Calculations on a hydrogen–lanthanum defect pair (H_i–La_Hf) in monoclinic HfO2 (space group P21/c, #14) (charge 0, atom: O with 2 Hf at 1.98 to 2.10 Å and 1 La at 2.24 Å, 2.2 Å from the defect) with r²SCAN yield a Bader charge of O (ground state) of -1.29 e and a change in the Bader charge of O (from the perfect crystal) of 0.00 e.